- HfO<sub>2</sub>(-111) (monoclinic, hydroxylated, 2.3 terminal OH nm⁻² + 2.3 bridging OH nm⁻²), C atom (bonded to 2 F and C, and to O of the surface) of intact adsorbed hexafluorobutadiene, at a coverage of 0.76/nm²: r²SCAN ΔSCF on r²SCAN+rVV10 geometries (remark: not checked against measurements; a bond of the surface opens) C 1s binding energy minus that of C bonded to 2 F and C in gaseous C<sub>4</sub>F<sub>6</sub> -0.62 eV, initial-state C 1s CLS vs. C with 2 F and one C as nearest neighbors in C<sub>4</sub>F<sub>6</sub> vapor 0.32 eV, core-hole screening contribution to the C 1s binding energy shift with respect to C bound to 2 F and another C in gaseous C<sub>4</sub>F<sub>6</sub> -0.94 eV
- adsorbate-free Ru(0001), C atom (in CH3; bonded to 3 H, and to 3 Ru of the surface; one of 2 alike) of reacted GaMe3 (split into CH3Ga (on Ru) and 2 × CH3 (on Ru)), at a coverage of 0.99/nm²: RPBE ΔSCF on r²SCAN+rVV10 geometries (remark: not checked against measurements; other products may be lower) C 1s XPS chemical shift vs. gas-phase Ga(CH3)3 (C bonded to 3 H and Ga) after adding the surface's pre-adsorption work function -0.47 eV
- OH-terminated α-cristobalite SiO<sub>2</sub>(101) bearing 4.9 single Si–OH groups per square nanometer, C atom (in C3H10N, which has no bond to the surface; bonded to 3 H and C) of reacted HNEtMe (turned into C3H10N (with H from the slab, with no bond to the surface)), at a coverage of 0.61/nm²: HSE06 ΔSCF on r²SCAN+rVV10 geometries (remark: not checked against measurements; other products may be lower) core-level C 1s binding-energy shift (relative to C bonded to 3 H and C in gaseous HNEtMe) 0.43 eV
- (001)-oriented anatase TiO<sub>2</sub> after surface hydroxylation (4.7 × 10¹⁴ terminal OH groups/cm²), C atom (bonded to 3 H and C; 2.2 Å above the adsorbate-free surface's top heavy atom) of intact adsorbed iPrOH, at a coverage of 0.78/nm²: r²SCAN ΔSCF on r²SCAN+rVV10 geometries (remark: not checked against measurements; the real surface's full reconstruction is left out) core-level C 1s binding-energy shift (relative to C bonded to 3 H and C in gaseous iPrOH) -0.26 eV, initial-state part of the C 1s shift (relative to C bonded to 3 H and C in gaseous iPrOH) 0.85 eV, final-state (screening) part of the C 1s shift (relative to C bonded to 3 H and C in gaseous iPrOH) -1.11 eV
- Mo(110) with half a monolayer of O adsorbed at three-fold hollows in a (2×1) pattern, C atom (in CHO2; bonded to H and 2 O) of reacted HCOOH (split into CHO2 (on Mo) and H (on O)), at a coverage of 0.89/nm²: RPBE ΔSCF on r²SCAN+rVV10 geometries (remark: not checked against measurements; other products may be lower) E<sub>B</sub>(C 1s) + φ(adsorbate-free surface) − E<sub>B</sub>(C 1s of gaseous HCOOH, site bonded to H and 2 O) -3.70 eV
- bare Si(100) slab with p(2×2) dimer buckling, C atom (in CH3; bonded to 3 H, and to Si of the surface) of reacted AlMeCl2 (split into AlCl2 (on Si) and CH3 (on Si)), at a coverage of 0.85/nm²: HSE06 ΔSCF on r²SCAN+rVV10 geometries (remark: not checked against measurements; other products may be lower) core-level C 1s binding-energy shift (relative to C bonded to 3 H and Al in gaseous AlMeCl2) -1.58 eV
- bare α-Al<sub>2</sub>O<sub>3</sub> (0001) substrate, C atom (bonded to H and 2 C, and to Al of the surface) of intact adsorbed ZrCp(NMe2)3, at a coverage of 0.73/nm²: HSE06 ΔSCF on r²SCAN+rVV10 geometries (remark: not checked against measurements; partly dissociated, with a bond stretched by over 18%; at best metastable, as a reacted form is lower) core-level C 1s binding-energy shift (relative to C bonded to H, 2 C and Zr in gaseous ZrCp(NMe2)3) -0.53 eV
- pristine TiN(100), C atom (bonded to 3 H and N; one of 6 alike) of intact adsorbed SiH(NMe2)3, at a coverage of 0.86/nm²: PBEsol ΔSCF on r²SCAN+rVV10 geometries (remark: not checked against measurements; the hole is probably overscreened in this small cell) chemical shift ΔE<sub>b</sub> of the C 1s core level, vacuum-referenced by adding the adsorbate-free surface's work function, relative to C bound to 3 H and N in an isolated HSi(NMe2)3 molecule -1.74 eV
- C in Fd-3m, substitutional antimony dopant, charge +1, atom: C with 3 C at 1.51 Å and 1 Sb at 1.87 Å, 1.9 Å from the defect: HSE06 ΔSCF on r²SCAN geometries (remark: such values missed their lab check) C 1s BE shift vs. pristine crystal 0.18 eV